Q: What does PBEsol on HSE06 geometries give for a nitrogen–gallium divacancy in GaN (charge +3, spin 3/2, about Cs symmetry, nucleus: Ga with 4 N at 1.93 to 1.94 Å, 1.94 Å from the atom with the most spin, mean of 2 alike, the lower in isotropic coupling's size of 2 such) (remark: a state with opposed spins is lower; the ground state is unsure; the sign means little, as η is near 1)?
A: The nuclear quadrupole coupling constant (NQCC) of gallium-69 is -5.85 MHz.

Task: estimate the PBEsol on HSE06 geometries result for a substitutional Cr impurity at the Ga site in InGaZnO₄ (No. 10) (Ga and Zn ordered in rows, charge +2, spin 1/2, about Cs symmetry, nucleus: Ga with 5 O at 1.86 to 2.10 Å, 3.33 Å from the atom with the most spin, mean of 2 alike).
Answer: nuclear quadrupole coupling constant (NQCC) of gallium-69 24.9 MHz and N↑ − N↓ in the atom's Voronoi cell 0.000 electrons